## step in which adsorbed TiF4 and adsorbed SiCl3 react to give adsorbed TiF3 and adsorbed SiCl3F on Si/Ti-terminated Ti5Si3(0001)
rev-vdW-DF2 results
remark: this method puts whole depositions too far uphill; the program warned about an electronic state
energy of reaction with all species adsorbed separately: 0.47 eV

## the reaction Mo(C6H6)* → Mo* + C6H6* on Mo(321) precovered with 16.2 O per nm², 1.11 nm² cell
rev-vdW-DF2 results
remark: this method puts whole depositions too far uphill; an adsorbed state may be short-lived
energy of reaction with all species adsorbed separately: 1.92 eV

## SiCl4* ⟶ SiCl3* + Cl* on a 4.4 nm⁻² Cl-precovered, Si-terminated Mo3Si(110) surface, 1.35 nm² surface supercell
optB88-vdW//rev-vdW-DF2 results
remark: not checked against measurements
energy of reaction with all species adsorbed separately: -1.27 eV

## O2(ads) → 2 O(ads) on the Ru(10-15) surface with a preadsorbed Me-amd coverage of 2.4 nm⁻², 1.69 nm² cell, Me-amd: N,N'-dimethylacetamidinate
r²SCAN+rVV10//rev-vdW-DF2 results
remark: not checked against measurements; an adsorbed state may be short-lived; it may split as it lands
energy of reaction with all species adsorbed separately: -3.79 eV

## reaction HfCpCl3* + SiCl3* → HfCpCl2* + SiCl4* on Si-terminated HfSi(210) (axes b < c < a)
rev-vdW-DF2 results
remark: this method puts whole depositions too far uphill
energy of reaction with all species adsorbed separately: 1.93 eV

## reaction Ru(Me-amd)* → Ru(CH3NC(CH3)NCH2)* + H* on Al/Ru-terminated RuAl(110), Me-amd: N,N'-dimethylacetamidinate
rev-vdW-DF2 results
remark: this method puts whole depositions too far uphill
energy of reaction with all species adsorbed separately: -0.43 eV

## bare zinc-blende ZnS(110), etch step (*Br)(*SH)2ZnBr → the surface without it + ZnBr2(g) (ZnBr2 leaving; once the site has reacted with 2 HBr), 1.22 nm² cell
RPBE//r²SCAN+rVV10 results
remark: not checked against measurements
reaction energy to the separated products: 0.15 eV

## GaN(0001) with every top Ga atom capped, three in four by OH and one in four by H2O, reaction O-H* + Si2Cl6 → O-Si(SiCl3)Cl2* + HCl (first ligand exchange; SiCl3 = trichlorosilyl), surface cell area 1.05 nm²
r²SCAN+rVV10 results
remark: not checked against measurements; the polar slab has an unscreened field
reaction energy from separated reactants to separated products: -0.64 eV